Calculated properties

HSE06-D3(BJ)//r2SCAN+rVV10 run on mono-H-terminated Si(100)-(2×1) (one H bonded to each dimer atom), etch step (*Si)2(*SiH)SiH + MeOH(g) → (*Si)2(*SiH)Si(OCH3) + H2(g) (MeOH replacing H), 1.18 nm² supercell (remark: r2SCAN+rVV10 missed its lab check on barriers) finished: activation barrier (from the adsorbed state) = 1.51 eV, transition-state energy (relative to the separated reactants) = 1.24 eV, reverse barrier (from the adsorbed products) = 1.95 eV, overall barrier (largest rise from any state to a later one, desorption included) = 1.51 eV
HSE06-D3(BJ)//r2SCAN+rVV10 run on α-cristobalite SiO2(101) with 4.9 single Si-OH groups per nm², reaction O-Sn(NMe2)3* + NH2 → O-Sn(NMe2)2(NMeCH2)* + NH3 (hydrogen abstraction by a radical; following O-H* + Sn(NMe2)4 → O-Sn(NMe2)3* + HNMe2; the grafted Sn is bonded to one O of the surface), 1.63 nm² supercell (remark: not checked against measurements; a lower path may exist; depends on whether the radical takes a hydrogen bond) finished: activation barrier (from the adsorbed state) = 0.02 eV, transition-state energy (relative to the separated reactants) = -0.08 eV, reverse barrier (from the adsorbed products) = 1.23 eV, overall barrier (largest rise from any state to a later one, desorption included) = 0.49 eV
rev-vdW-DF2//r2SCAN+rVV10 run on W(110) (clean surface), reaction Si(nPr)(OMe)3 → Si(nPr)(OMe)2* + OMe* (Si(nPr)(OMe)3 = trimethoxy(propyl)silane), surface cell area 1.13 nm² (remark: r2SCAN+rVV10 missed its lab check on barriers; the adsorbed molecule has a nearly broken bond) finished: activation barrier (from the adsorbed state) = 0.12 eV
HSE06-D3(BJ)//r2SCAN+rVV10 run on unpassivated clean AlN(10-10) surface, reaction NH3(g) → NH2* + H* (dissociative adsorption; NH2 goes to the Al atom and H to the N atom) at two top atoms that surface each other across a trough (bare Al and bare N), 1.23 nm² supercell (remark: r2SCAN+rVV10 missed its lab check on barriers) finished: activation barrier (from the adsorbed state) = 0.16 eV, transition-state energy (relative to the separated reactants) = -1.80 eV, reverse barrier = 0.30 eV
rev-vdW-DF2//r2SCAN+rVV10 run on clean TiN (100) facet, reaction HexSH → C6H13S* + H* (by S-H scission, with the H going to the surface's N; HexSH = hexanethiol), surface cell area 1.16 nm² (remark: r2SCAN+rVV10 missed its lab check on barriers; crowded by its periodic images) finished: activation barrier (from the adsorbed state) = 0.28 eV
ωB97M-V//r2SCAN+rVV10 run on aminated monoclinic HfO2(001), with 3.8 bridging NH2 and 3.8 bridging OH per nm², reaction NH2* + BuSH → SBu* + NH3 (BuSH = butanethiol), 1.06 nm² cell (remark: r2SCAN+rVV10 missed its lab check on barriers; the slab has a lower form) finished: activation barrier (from the adsorbed state) = 0.69 eV, transition-state energy (relative to the separated reactants) = -0.22 eV
PBE0-D3(BJ) on r2SCAN+rVV10 geometries run on non-crystalline Hf2Si2O5N2, reaction Si-O + H2O → Si-OH + H-O of one molecule with one Si-O bond, Si bonded to 3 O and 1 N is attacked and O bonded to 1 Si and 2 Hf leaves, its back bonds at 90° and 138° to the one 1.64 Å bond chosen for a low TS (remark: barely checked against measurements; a learned potential made the glass; other bonds change too; probably about 0.2 eV too low, to judge by coupled cluster on molecules; the search is unsure in glasses with a metal; includes the molecule's move from another atom, where it may react more easily; the attacked bond doesn't fully break) finished: activation barrier (from the molecule's lowest state beside the bond) = 0.77 eV
r2SCAN+rVV10 run on otherwise Cl-covered Ge(001)-2×1, reaction BH3(g) → BH2* + H* (dissociative adsorption) at the two atoms of one dimer (bare Ge and bare Ge), 2.56 nm² cell (remark: this method missed its lab check on barriers) finished: activation barrier (from the adsorbed state) = 0.06 eV, transition-state energy (relative to the separated reactants) = -1.43 eV
rev-vdW-DF2//r2SCAN+rVV10 run on Cu(111) (clean surface), reaction Co(CO)3(NO) → Co(CO)2(NO)* + CO*, surface cell area 0.88 nm² (remark: r2SCAN+rVV10 missed its lab check on barriers) finished: activation barrier (from the adsorbed state) = 0.06 eV, transition-state energy (relative to the separated reactants) = -0.42 eV
RPBE//r2SCAN+rVV10 run on Ru(0001), with a quarter layer of O in hcp hollows (2×2), reaction HfCl4 → HfCl3* + Cl* (dissociative adsorption), 1.01 nm² cell (remark: r2SCAN+rVV10 missed its lab check on barriers) finished: activation barrier (from the adsorbed state) = 0.27 eV, transition-state energy (relative to the separated reactants) = -0.05 eV, reverse barrier = 0.26 eV
ωB97M-V//r2SCAN+rVV10 run on α-Al2O3(0001), hydroxylated, 15.3 bridging OH groups/nm², reaction O-H* + O-Mg(C5H5)* → (O)2Mg* + CpH (later ligand exchange; following O-H* + MgCp2 → O-Mg(C5H5)* + CpH; the grafted Mg is bonded to one O and two OH of the surface), 1.37 nm² supercell (remark: r2SCAN+rVV10 missed its lab check on barriers) finished: activation barrier = 1.01 eV, reverse barrier (from the adsorbed products) = 0.27 eV, overall barrier (largest rise from any state to a later one, desorption included) = 1.65 eV
rev-vdW-DF2//r2SCAN+rVV10 run on a-MoO3 with 4.1 OH/nm² (Mo native oxide model), reaction BuSH → SBu* + H* (by S-H scission; BuSH = butanethiol), surface cell area 1.46 nm² (remark: r2SCAN+rVV10 missed its lab check on barriers; from a constrained structure, not a true saddle; one patch of a glass that a learned potential made) finished: activation barrier (from the adsorbed state) = 1.22 eV, transition-state energy (relative to the separated reactants) = 0.40 eV
RPBE//r2SCAN+rVV10 run on (001)-(2×1) surface of Si0.75Ge0.25, hydrogen-terminated away from the reaction site, reaction Cl* + H* → HCl(g) (recombinative desorption) at neighbouring atoms of two dimers in one row (Si-Cl and Si-H), 2.41 nm² supercell (remark: r2SCAN+rVV10 missed its lab check on barriers; a lower path may exist; one random arrangement of the alloy; the saddle may be that of another motion) finished: activation barrier = 2.90 eV, reverse barrier (from the adsorbed products) = 0.02 eV, overall barrier (largest rise from any state to a later one, desorption included) = 2.90 eV
HSE06-D3(BJ)//r2SCAN+rVV10 run on Si(001)-(2×1):H surface with SB steps of the rebonded type, bare only at the reaction site, reaction Si2H6(g) → Si2H5* + H* (dissociative adsorption) at two neighbouring rebonded atoms at a step's foot (bare Ge and bare Ge), 4.73 nm² supercell (remark: r2SCAN+rVV10 missed its lab check on barriers) finished: activation barrier (from the adsorbed state) = 0.09 eV, transition-state energy (relative to the separated reactants) = -0.55 eV, reverse barrier = 1.75 eV, overall barrier (largest rise from any state to a later one) = 0.09 eV
PBE0-D3(BJ) on r2SCAN+rVV10 geometries run on non-crystalline MgSiO3, reaction Si-O + H2O → Si-OH + H-O of one molecule with one Si-O bond, 3 typical bonds, averaged (remark: barely checked against measurements; a learned potential made the glass; probably about 0.2 eV too low, to judge by coupled cluster on molecules; the search is unsure in glasses with a metal; at some sites the attacked bond doesn't fully break; includes the molecule's move from another atom, where it may react more easily) finished: activation barrier (from the molecule's lowest state beside the bond) = 1.96 eV
r2SCAN+rVV10 run on Mo(110) with 3.6 F/nm² on the terrace, etch step *MoOF3 + *F → MoOF4(g) (the Mo is an adatom, and takes F from the terrace), 1.12 nm² supercell (remark: not checked against measurements; a lower path may exist; other bonds change too; the saddle may be that of another motion) finished: activation barrier = 1.31 eV, reverse barrier (from the adsorbed products) = 1.07 eV, overall barrier (largest rise from any state to a later one, desorption included) = 4.79 eV